Calculated properties

Ca1 Ir1 Zr1 (space group #129) | r²SCAN | interband ε_2 at 0.5 eV 11 | interband ε_2 at 0.75 eV 14 | interband ε_2 at 1 eV 16 | interband ε_2 at 1.25 eV 23 | interband ε_2 at 1.5 eV 26 | interband ε_2 at 2 eV 11
Ba2 Bi2 Eu2 O1 (space group #139) | HSE | calculated bandgap energy 0.3 eV
NaSr3Cl7 (space group Cmcm) | r2SCAN+rVV10 | effective mass of electrons 0.46 m₀
B2 O5 Th1 (space group #15) | r²SCAN | zz component of the Th electric-field-gradient tensor in its principal axis system 23.8 ×10²¹ V/m² | Th-site field-gradient asymmetry parameter 0.46 | Th quadrupolar coupling constant C_Q (absolute value) 1788 MHz | max. NQR freq. (Th) 517 MHz
Sb1 Sr1 (space group #189) | r2SCAN+rVV10 | Sr 4d contribution to N(E_F) in states per eV per Sr atom 0.013 | Sb 5s contribution to N(E_F) in states per eV per Sb atom 0.002 | Sb 5p contribution to N(E_F) in states per eV per Sb atom 0.041
La3MnS6 (space group Cmc21) | r2SCAN+rVV10 | saturation magnetization 0.18 T | electron spin polarisation at ε_F 100 %
Fe1 Ir1 O6 Sr1 (space group #149) | r2SCAN+U shifted to the HSE06 gap | long-wavelength index of refraction 2.64 | clamped-ion dielectric permittivity ε(∞) 6.99 | real part of the complex refractive index at 589 nm 3.20 | optical anisotropy Δn in the long-wavelength limit 0.565 | birefringence at 589 nm 1.205 | direct absorption onset at α = 1 μm⁻¹ 1.84 eV
Ni2 Rh1 W1 (space group #62) | r²SCAN | number of 5d electrons per tungsten atom in filled states 4.9 | occupied W 5d band centre relative to E_F -3.53 eV | number of 3d electrons per nickel atom in filled states 8.8 | occupied Ni 3d band centre relative to E_F -2.26 eV | number of 4d electrons per rhodium atom in filled states 8.3 | occupied Rh 4d band centre relative to E_F -3.48 eV